{"formula": "PtSnSe4", "sg": "C2/m", "xc": "r²SCAN with spin–orbit coupling", "valence spin splitting [meV]": 0.00, "valence spin splitting coefficient α [eV Å]": 0.00, "conduction spin splitting [meV]": 0.00, "conduction spin splitting coefficient α [eV Å]": 0.00}
{"formula": "ScHfZr2N4", "sg": "P2/m, No. 10", "xc": "r2SCAN", "bulk modulus [GPa]": 255}